Formula; Symmetry; Method; EFG V_zz (Y) [×10²¹ V/m²]; Y quadrupolar asymmetry parameter η_Q; EFG V_zz (Sb) [×10²¹ V/m²]; Sb quadrupolar asymmetry parameter η_Q; Magnitude of the Sb quadrupole coupling constant [MHz]; Highest nuclear quadrupole resonance frequency of antimony [MHz]
La3YSb2; No. 72; r2SCAN+rVV10; -3.30; 0.57; 3.77; 0.13; 49.5; 14.8